Formula & Symmetry & System & Theory & Bulk modulus [GPa] \\
\hline
CsRbK$_2$BeAs$_2$ & R3m & - & GGA-PBEsol & 16 \\
Ta$_2$O$_5$ & Cmmm & at 3 gigapascals & PET-OMAD-S (machine-learned potential) & 235 \\
Rb4SSe & R-3m & - & GGA-PBEsol & 16 \\
ScFe4Au & F-43m & - & GGA-PBEsol & 163 \\
Mg$_2$Cd$_2$Se$_3$S & P1 & - & GGA-PBEsol & 48 \\
Zr$_6$AuGa & Pm$\bar{3}$ & - & GGA-PBEsol & 120 \\
Ta$_4$Mo$_3$ & R$\bar{3}$m & - & MACE-MPA-0 (machine-learned potential) & 264 \\
Sc4Bi3SbSe4 & I4mm & - & PET-OMat-S (machine-learned potential) & 50 \\
BeZnTe$_2$ & I$\bar{4}$2d & - & GGA-PBEsol & 55 \\
Ti$_3$Ir$_2$CoAl$_3$ & P$\bar{6}$2m & - & HSE & 184 \\
MgLiCuSnS$_4$ & I$\bar{4}$ & - & GGA-PBEsol & 54 \\
RuGe2 & I4/mcm & - & HSE & 180 \\